DFT results

Task: estimate the r²SCAN ΔSCF on r²SCAN+rVV10 geometries result for a surface O atom (bonded to H and Hf, and to Mg of the adsorbate; 0.2 Å below the adsorbate-free surface's top heavy atom) beside the adsorbed product of the step O-H* + MgCp2 → O-Mg(C5H5)* + CpH on hydroxylated m-HfO2(-111) termination (per nm²: 2.3 terminal OH, 2.3 μ-OH, 2.3 H2O) (coverage 0.76 per nm²) (remark: its lab check passed, but had no case like this; the product may have lower forms).
Answer: core-level O 1s binding energy (from the vacuum level of the adsorbate-free surface, calibrated to one measured line) 536.27 eV, core-level O 1s binding-energy shift (relative to the substrate's own line) 1.53 eV, initial-state part of the O 1s shift (relative to the substrate's own line) 0.33 eV and final-state (screening) part of the O 1s shift (relative to the substrate's own line) 1.20 eV

Q: What does PBEsol ΔSCF on r²SCAN+rVV10 geometries give for a surface O atom (bonded to 2 Si, and to Hf of the adsorbate; level with the adsorbate-free surface's top heavy atom; one of 2 alike) beside the adsorbed product of the step HfCl4 → HfCl3* + Cl* on siloxane-bridged bare (0001) termination of α-quartz SiO2 (coverage 0.70 per nm²) (remark: its lab check passed, but had no case like this; the product may have lower forms)?
A: The core-level O 1s binding energy (from the vacuum level of the adsorbate-free surface, calibrated to one measured line) is 538.93 eV and the core-level O 1s binding-energy shift (relative to the substrate's own line) is 0.64 eV.